Calculated properties

Hf0.48Y0.2Al0.17La0.15O0.696N0.696 glass by DFT-r2SCAN (remark: a learned potential made the glass) => static relative permittivity εr 20.7